DFT results

[r2SCAN meta-GGA] ThCr2Si2-type SrCo2Si2 in I4/mmm: linear thermal expansion coefficient α_a at 300 K = 10.1 ppm/K, axial thermal expansivity (1/b)(db/dT) at 300 K = 10.1 ppm/K, α_c(300 K) = 9.1 ppm/K
[r2SCAN meta-GGA] YOF in Pnma: linear thermal expansion coefficient α_a at 300 K = 10.0 ppm/K, axial thermal expansivity (1/b)(db/dT) at 300 K = 17.0 ppm/K, α_c(300 K) = -0.4 ppm/K
[r2SCAN meta-GGA] Cd₃BeS₄ in I4̄2m: linear thermal expansion coefficient α_a at 300 K = 7.2 ppm/K, axial thermal expansivity (1/b)(db/dT) at 300 K = 7.2 ppm/K, α_c(300 K) = 4.1 ppm/K